First-principles data

* Na2PbPuS4 (P2/m): r2SCAN average Bader charge of Na 0.87 e, average Bader charge of Pb 1.06 e, average Bader charge of Pu 1.96 e, average Bader charge of S -1.19 e
* bismuth indate (C2/c, monoclinic): r2SCAN average Bader charge of Bi 1.87 e, average Bader charge of In 1.97 e, average Bader charge of O -1.28 e
* Mn4Pd15Au (P4/mmm): r2SCAN average Bader charge of Mn 0.97 e, average Bader charge of Pd -0.25 e, average Bader charge of Au -0.17 e
* RhTlF<sub>6</sub> (C2/m, monoclinic): r2SCAN+rVV10 average Bader charge of Tl 1.93 e, average Bader charge of Rh 1.74 e, average Bader charge of F -0.61 e
* rubidium disilicate (C2/c, monoclinic): r2SCAN average Bader charge of Rb 0.88 e, average Bader charge of Si 3.33 e, average Bader charge of O -1.68 e
* Zn<sub>2</sub>Ca (Imma, orthorhombic): r2SCAN average Bader charge of Ca 1.35 e, average Bader charge of Zn -0.68 e
* La2MgSnO6 (R-3): r2SCAN average Bader charge of La 2.14 e, average Bader charge of Mg 1.76 e, average Bader charge of Sn 2.53 e, average Bader charge of O -1.43 e
* C<sub>11</sub>H<sub>4</sub>O<sub>3</sub>S<sub>2</sub> (P2<sub>1</sub>, monoclinic): r2SCAN+rVV10 average Bader charge of C 0.20 e, average Bader charge of H 0.12 e, average Bader charge of O -1.19 e, average Bader charge of S 0.47 e